Simulation summary

1. GaSe multilayer (N = 4) with stacking sequence (AbbA)(BaaB)(AbbA)(BaaB), atomic planes listed from the bottom, A/B/C for anions and a/b/c for cations: rev-vdW-DF2 with spin-orbit coupling (remark: not checked against measurements) electrostatic potential offset of layer 2 relative to layer 1 (averaged over each layer's atoms, layers labelled from the bottom) 12.1 mV, electrostatic potential offset of layer 3 relative to layer 2 (averaged over each layer's atoms, layers labelled from the bottom) 0.0 mV, electrostatic potential offset of layer 4 relative to layer 3 (averaged over each layer's atoms, layers labelled from the bottom) -12.1 mV